Computed values

Task: estimate the r²SCAN result for a Fe(Co) center (next to 4 Co, 4 Ru and 4 Ta) in tetragonal Ta-Ru-Co compound Ta2Ru3Co3 (space group P-4m2, no. 115) (1 of 12 replaced).
Answer: lattice constant a 3.773 Å, unit-cell parameter c 7.602 Å, mean dopant-site bond length (CN = 12) 2.678 Å and per-atom volume change ΔV/V0 2.716 %

Q: What does MS-B86bl give for the tetragonal Mn-Ag-Al compound MnAgAl2(110) surface (space group P4/mmm, no. 123) (film thickness 3.9 Å) (remark: doubtful: it includes the strain energy of another functional's geometry)?
A: The surface energy γ is 1.37 J/m^2.

Q: What does DFT-LDA give for Sr substituting for Ba in Ba2Mg17 (space group R-3m) (1 in 4)?
A: The electronic density of states near the Fermi level (within about 0.4 eV) is 0.521 states/eV per atom.

Task: estimate the N12 result for orthorhombic Nb-Mn-Ru compound Nb6Mn5Ru (space group Immm, no. 71) (remark: doubtful: the average over energy may be far from the value at the Fermi level itself, and can even change the other way).
Answer: electronic density of states near the Fermi level (within about 0.4 eV) 0.643 states/eV per atom

Task: estimate the MS1 result for orthorhombic SrS2O (space group Aea2, no. 41).
Answer: formation energy per atom -1.23 eV atom⁻¹

Task: estimate the HSE result for a neutral B vacancy (next to 1 As and 3 Sb) in B5PAs3Sb (space group R3m) (40-atom cell).
Answer: computed HOMO-LUMO gap 0.000 eV

Q: What does r²SCAN give for the (001) surface of orthorhombic Ba5Sb4 (barium antimonide) (space group Cmce, no. 64) (film thickness 4.5 Å)?
A: The IP is 2.68 eV.

Q: What does GGA-PBEsol give for a S(P) center (site 3 of 6) in orthorhombic In3Ga4P6As (space group Imm2, no. 44) (1 of 12 replaced)?
A: The substitution energy is 0.34 eV.

Task: estimate the GGA-PBEsol result for a thin film exposing the (11-20) face of Sr-Cu compound SrCu (~8 Å thick).
Answer: work function 2.89 eV

Task: estimate the MACE-MPA-0 (machine-learned potential) result for a V(Co)^× center in hexagonal Fe-Co-Ni compound FeCo3Ni3 (space group P63/m, no. 176) (vs. pure elements, 28 atoms/cell).
Answer: ΔEf 1.64 eV

Task: estimate the PET-MAD-S 1.6 (machine-learned potential) result for tetragonal Ta-Nb-Mo compound TaNbMo2 (space group P4/mmm, no. 123) (remark: without LO-TO splitting).
Answer: highest phonon wavenumber at q = 0 (without LO–TO splitting) 231 1/cm

Task: estimate the r2SCAN+D3(BJ)-ATM result for the tetragonal Sr-Ca-Zn compound Sr5CaZn4(110) surface (space group P4/mmm, no. 123) (film thickness 8.2 Å).
Answer: surface energy γ 0.64 J/m^2

Q: What does GGA-PBEsol give for a Zn(In) center (next to 3 In and 6 La) in trigonal La-Co-In compound La3Co2In4 (space group P3, no. 143) (1 of 12 replaced)?
A: The substitution energy is 0.22 eV.

Q: What does PET-OMat-S (machine-learned potential) give for Mn8Co10NiPd (space group I4/mmm)?
A: The volume per atom is 11.7 Å^3/atom.

Q: What does HSE give for the (100) surface of tetragonal LaIrPtSi2 (lanthanum iridium platinum silicide) (space group P4/nmm, no. 129) (film thickness 6.3 Å)?
A: The electronic density of states near the Fermi level (within about 0.2 eV) is 0.410 states/eV per atom.

Task: estimate the r²SCAN result for the rhombohedral Ba-Pt-Al compound Ba2PtAl2(11-20) surface (space group R-3m, no. 166) (film thickness 8.6 Å).
Answer: computed band gap 0.00 eV

Q: What does r²SCAN give for Ta substituting for Zr in CaZrMn4Si4 (space group P4/mmm) (1 in 4)?
A: The electronic density of states near the Fermi level (within about 0.4 eV) is 0.445 states/eV per atom, the spin polarization near the Fermi level is -29.81 %, the M_tot per cell is 36.14 μB and the maximum atom-resolved spin moment is 2.481 μB.

Task: estimate the r2SCAN+rVV10 result for orthorhombic Tl2Au4S3 (thallium gold sulfide) (space group Pmmn, no. 59).
Answer: computed largest energy gap near the Fermi level 1.255 eV and computed HOMO-LUMO gap 1.255 eV
When Tl2Au4S3 (phase not stated) is measured, the band gap is 1.63 eV (direct).

Task: estimate the r2SCAN+D3(BJ) result for a Ga(C) center (site 3 of 4) in triclinic AgC4NH3I (space group P-1, no. 2) (1 of 16 replaced).
Answer: lattice constant a 4.526 Å, b-axis length 8.060 Å, unit-cell parameter c 9.402 Å, mean dopant–nearest-neighbour distance 1.527 Å and per-atom volume change ΔV/V0 1.037 %

Task: estimate the HSE result for the (11-20) surface of trigonal ZrNb3Al2C2 (zirconium niobium aluminum carbide) (space group P3m1, no. 156) (film thickness 7.8 Å).
Answer: work function 3.24 eV

Task: estimate the N12 result for the monoclinic Ba-Ca-Ni compound BaCaNi(010) surface (space group P21/m, no. 11) (film thickness 4.2 Å).
Answer: work function 2.25 eV

Q: What does r²SCAN give for monoclinic Cu2NiGeO5 (space group C2/m, no. 12)?
A: The magnetic moment per atom is 0.44 μB per atom.

Q: What does PET-OMat-S (machine-learned potential) give for monoclinic Ta-Zn-Al compound TaZn2Al5 (space group C2/m, no. 12)?
A: The formation energy per atom is -0.08 eV atom⁻¹.

Q: What does PET-OMat-S (machine-learned potential) give for Ag substituting for Ir in Ir2Ni8Zn (space group C2/m) (1 in 6)?
A: The substitution energy is 1.07 eV.